the (100) Ga2Cd3Te6 surface (C2) was studied in r²SCAN+rVV10, where its surface energy equals 0.4 J/m².
Ga3Pd2Sr (Cmcm) was studied in r2SCAN, where its energy of formation equals -0.7 eV per atom.
Within r2SCAN, Mo2Cu3O9 (P-1) is found to have a bulk modulus of 48 GPa.
Within r2SCAN, TiHf2Si2 (P4/mbm) is found to have a net moment of 0.0 μB per atom.
PbCd16Zn15Se32 (I-4m2) (light: sun, lifetime: 1, gap: HSE06, bands: semilocal) was studied in AMSET (on r²SCAN's bands), where its mobility of electrons in the cell equals 238.2 cm²/(V s) and its mobility of holes in the cell equals 2.9 cm²/(V s).
Ag4Li5 (I4/mmm) was studied in r2SCAN, where its density equals 5.25 g/cm³, its energy above competing phases equals 12 meV/atom, its cohesive energy equals 2.30 eV/atom and its states at Fermi level equals 0.27 per eV per atom.
Within HSE06, Ga4HgSb4Te (R3m) is found to have a computed band gap of 0.6 eV.
the (110) Al4Co5Mn surface (P4/mmm) was studied in RPBE, where its adsorption energy of whole N2 in RPBE equals -0.53 eV.
Within r2SCAN, the (210) ordered VW0.5Mo0.5 surface (Fm-3m) is found to have a surface energy of 3.3 J/m².
Within r²SCAN+rVV10, V3Si2O8 (P21/c) (remark: the magnetic order is undecided) is found to have a largest atomic moment of 1.89 μB, a magnetisation of 0.58 T and a lead of parallel spins over the best other order of 0.0 meV per magnetic atom.
the (001) W2Nb2Ta surface (I4/mmm) was studied in r2SCAN (remark: on (001), next to Nb), where its energy of H2's fragments side by side in r2SCAN equals -1.50 eV.
CdI2-type vanadium diiodide was studied in r²SCAN+rVV10, where its exfoliation energy equals 13.8 meV/Å².
BeHgS2 (I-42d) was studied in HSE06, where its computed least direct gap equals 2.53 eV.
Within r²SCAN+rVV10, RuBe8Cd31Te40 (P1) is found to have a density of 5.76 g/cm³, an energy above competing phases of 46 meV/atom, a cohesive energy of 2.70 eV/atom and a states at Fermi level of 0.00 per eV per atom.
the (33-1) Ga2InP3 surface (Cc) was studied in r2SCAN, where its surface energy equals 0.8 J/m².
Within r2SCAN, the (10-10) IrSi64 surface (R-3m) is found to have a surface energy of 1.5 J/m².
the (001) thortveitite-type calcium pyroarsenate surface was studied in r2SCAN, where its surface energy equals 0.8 J/m².
Within the study of doping limits (r²SCAN+rVV10, against HSE06's band edges), BiTeI (bismuth telluroiodide) (P3m1) is found to have a n-type doping limit below the conduction-band bottom of 0.33 eV and a p-type doping limit above the valence-band top of 0.28 eV.
Within r2SCAN, the neutral Va_Ag defect in GaAg2BSe4 (I-4) (Ag-rich regime) is found to have a defect formation energy of 0.5 eV.
Within r2SCAN, In8Ag8NTe15 (C2) is found to have a net moment of 0.0 μB per atom.
Within r2SCAN, LaCuSn (P63/mmc) is found to have a net moment of 0.0 μB per atom.
the (310) Co4La3Si4 surface (I-43m) was studied in r2SCAN, where its work function equals 3.3 eV.
ZnPt5Fe4 (P4/mmm) was studied in r2SCAN, where its largest atomic moment equals 3.32 μB, its magnetisation equals 1.21 T, its size of the spin polarisation at Fermi level equals 52 % and its lead of parallel spins over the best other order equals 10 meV per magnetic atom.
Within r2SCAN, Ag2InGaS4 (I-4) is found to have a density of 4.76 g/cm³, an energy above competing phases of 0 meV/atom and a cohesive energy of 3.44 eV/atom.
TaTiFeO6 (P42nm) (ion: O, by: vacancy, directions: 3) was studied in a learned potential (on structures that it relaxed and DFT didn't), where its migration barrier for O by vacancies in all three directions, by a learned potential equals 1.52 eV.
Ga2InAs3 (Cc) was studied in r²SCAN+rVV10, where its energy of formation equals -0.4 eV per atom.
Sr2CuIn3 (Cm) was studied in r²SCAN+rVV10, where its volume equals 27 Å³ per atom.
Within RPBE, the (100) A-site-ordered perovskite Ru4Cu3LaO12 surface (slab: large) is found to have an adsorption energy of H2O by RPBE of -0.68 eV, an adsorption energy of NH3 by RPBE of -0.98 eV and an adsorption energy of H2O less that of NH3 by RPBE of 0.298 eV.
GdNaI4 (P2/c) was studied in r2SCAN, where its shear modulus equals 7 GPa and its Young's modulus equals 17 GPa.
Within r²SCAN+rVV10, PuPS4 (P-1) is found to have a volume of 24 Å³ per atom.
Within r²SCAN+U+rVV10, SnMn2Cl6 (P-31m) is found to have a bulk modulus of 42 GPa.
Within HSE06, ordered BeTe0.6Se0.4 (C2) is found to have a computed least direct gap of 3.24 eV.